Simulation summary

Calculations on LaNbRh2Bi2 in Pmn21 with r2SCAN + spin-orbit coupling yield a band gap E$_{g}$ including spin-orbit coupling (r2SCAN) of 0.69 eV. With DFT-r2SCAN, we obtain for YbNiSi2 in Cmcm a ρλ along the worst axis of 20.8 ×10⁻¹⁶ Ω m². Calculations on C$_{12}$H$_{16}$ClCuN$_{4}$O$_{5}$ in P-1 with r2SCAN+rVV10 yield a magnitude of the Cl quadrupole coupling constant of 1.85 MHz and a highest zero-field quadrupole resonance frequency of the Cl nuclei of 1.03 MHz. Calculations on Y$_{2}$RhGeSi in C2/m with DFT-r2SCAN yield a volume per atom of 20.3 A^3/atom. Calculations on La5Ir2Sn in I4/mcm with DFT-r2SCAN yield a ρλ along the worst axis of 50.8 ×10⁻¹⁶ Ω m² and a degree of spin polarization of the current of 2 %. With r2SCAN shifted to the HSE06 gap, we obtain for Ra3(AsO4)2 in R-3m a n$_{⊥c}$ (λ = 589 nm) of 1.82 and a real part of the refractive index for E ∥ c at 589 nm of 1.83. Calculations on YTiTaO6 in P21/c with DFT-r2SCAN yield a V$_{zz}$ at the Ta nucleus of -16.0 ×10²¹ V/m², a η of the EFG at Ta of 0.82, a magnitude of the Ta quadrupole coupling constant of 1229 MHz and a highest zero-field quadrupole resonance frequency of the Ta nuclei of 245 MHz. With DFT-r2SCAN, we obtain for Hf$_{6}$GeSb$_{2}$ in P-62m a V$_{zz}$ at the Ge nucleus of -8.02 ×10²¹ V/m², a η of the EFG at Ge of 0.00, a magnitude of the Ge quadrupole coupling constant of 38.0 MHz, a highest zero-field quadrupole resonance frequency of the Ge nuclei of 6.34 MHz, a V$_{zz}$ at the Sb nucleus of 2.25 ×10²¹ V/m² and a η of the EFG at Sb of 0.00. Calculations on SnTeSe$_{3}$ in P6$_{3}$mc with r2SCAN+rVV10 yield a density of states at the Fermi level of 0.024 per eV per atom. Calculations on Bi$_{2}$CdGeO$_{6}$ in Pbcn with r2SCAN shifted to the HSE06 gap yield a n$_{a}$(589 nm) of 2.21, a refractive index along the b axis at 589 nm of 2.15 and a real part of the refractive index for E ∥ c at 589 nm of 2.25. With DFT-r2SCAN, we obtain for Li$_{2}$SmSbSe$_{4}$ in P2/m a m$_{e}$* (DOS) of 0.60 m0, a N$_{C}$ (300 K) of 1.2e+19 cm⁻³, a ΔE to next CB of 0.58 eV, a hole effective mass m$_{p}$* of 0.32 m0, a valence band DOS mass of 0.39 m0 and an effective density of states at the valence band edge at 300 K of 6.1e+18 cm⁻³. With r2SCAN+rVV10, we obtain for C16H12MnN2O4 in P-1 a hole eff. mass (5° from c) of 31 m0. With r2SCAN+rVV10, we obtain for In2UCl4F2 in C2/m an avg. Bader vol. (In) of 29.2 Å^3, an avg. Bader vol. (U) of 18.4 Å^3, an avg. Bader vol. (Cl) of 29.7 Å^3 and an avg. Bader vol. (F) of 15.8 Å^3. Calculations on Ca$_{3}$Mg$_{7}$Cu$_{4}$ in C2/m with DFT-r2SCAN yield an unscreened free-carrier plasma energy ħω_p of 4.70 eV, a lowest bare plasma energy over all polarisations of 3.86 eV, a lowest-energy plasmon of 10.77 eV, a plasmonic figure of merit −ε′/ε″ at 633 nm of 2.4, an α$_{s}$ (opaque sample) of 18 % and a light transmittance τ$_{v}$ of a 10 nm layer of 42 %. Calculations on C$_{10}$H$_{5}$FO$_{3}$ in P-1 with r2SCAN+rVV10 yield a G-modulus of 7.2 GPa, an elastic modulus (E) of 18.9 GPa, a Poisson's ratio ν of 0.30, a D$_{calc}$ of 1.74 g/cm³, an inverse volume compressibility of 14.2 GPa and an elastic anisotropy index Aᵁ of 7.8. Calculations on NiMn$_{2}$N$_{2}$ in I4/mmm with DFT-r2SCAN yield a V$_{zz}$ at the Ni nucleus of 1.98 ×10²¹ V/m², a η of the EFG at Ni of 0.77, a magnitude of the Ni quadrupole coupling constant of 7.74 MHz, a highest zero-field quadrupole resonance frequency of the Ni nuclei of 4.23 MHz, a V$_{zz}$ at the Mn nucleus of 1.83 ×10²¹ V/m² and a η of the EFG at Mn of 0.15. With DFT-r2SCAN, we obtain for Y2Zr3Ni2 in C2/m a ρλ along the worst axis of 27.0 ×10⁻¹⁶ Ω m². Calculations on LiMgHf$_{2}$Rh$_{4}$ in R-3m with DFT-r2SCAN yield a reflectance dip wavelength of 540 nm and a R at the reflectance dip of 32 %. With r2SCAN+rVV10, we obtain for Pd2Te3 in R-3c a volume per atom of 24.6 A^3/atom. Calculations on Sr2BiBr in R-3m with r2SCAN shifted to the HSE06 gap + spin-orbit coupling yield a calculated absorption onset relative to the band gap of 0.28 eV, a direct optical absorption onset E$_{onset}$ at 10 μm⁻¹ of 1.76 eV, an α$_{dir}$(589 nm) of 14 per μm and a theoretical maximum power conversion efficiency of a 0.5 μm thick solar cell from direct absorption of 18.5 %. With DFT-r2SCAN, we obtain for Ca$_{2}$Mg$_{12}$Al$_{7}$ in P-3 an absorption cross section per particle volume (C$_{abs}$/V) for a small sphere immersed in water, 400 to 700 nm of 8.0 μm²/μm³ and an absorption cross section per particle volume (C$_{abs}$/V) for a small sphere immersed in water, 700 to 1350 nm of 2.7 μm²/μm³. Calculations on the 99Ru Mössbauer spectrum of Ca2Ru2Ge2C in C2/m with DFT-r2SCAN yield a Ru isomer shift relative to Ru metal of -0.16 mm/s, a Ru Mössbauer quadrupole coupling constant e²qQ of 0.17 mm/s, a V$_{zz}$ at the Ru nucleus of 2.14 ×10²¹ V/m² and a η of the EFG at Ru of 0.55. With DFT-r2SCAN, we obtain for Ag3Au4In2 in C2/m an absorptive part of the interband relative permittivity at 0.5 eV of 85, an absorptive part of the interband relative permittivity at 0.75 eV of 27, an absorptive part of the interband relative permittivity at 1 eV of 15, an absorptive part of the interband relative permittivity at 1.25 eV of 12, an absorptive part of the interband relative permittivity at 1.5 eV of 12 and an absorptive part of the interband relative permittivity at 2 eV of 8.9. With r2SCAN+rVV10, we obtain for KBaPS$_{4}$ in Pnma a VB1–VB2 splitting of 0.00 eV.